Crystal & Space group & Functional & Average volume per atom [Å³ per atom] \\
\hline
monoclinic strontium manganese phosphide (Sr$_{3}$Mn$_{2}$P$_{4}$) & C2/c, monoclinic & GGA-PBE & 23.6 \\